First-principles data

[DFT-r2SCAN] amorphous In-Ga-Zn oxide (In:Ga:Zn = 4:2:3), O atom (bonded to 2 Ga and 1 Zn; 3.84 Å from the defect) at an O vacancy holding two H (charge +2; as one H on metal and a hydroxyl; the missing O was bonded to 2 In and 2 Ga; nearest metals Ga at 1.8 Å, Ga at 2.2 Å, In at 2.4 Å, In at 2.5 Å and Zn at 3.5 Å) (remark: not checked against measurements; a learned potential made the glass; without the cell's charged background, about 0.2 eV higher per unit of positive charge; with the core hole its sign may differ): O 1s binding energy shift in the initial-state approximation, relative to the O mean in the pristine film = -0.06 eV, O 1s BE shift (initial state only, same atom, defective minus pristine) = 0.06 eV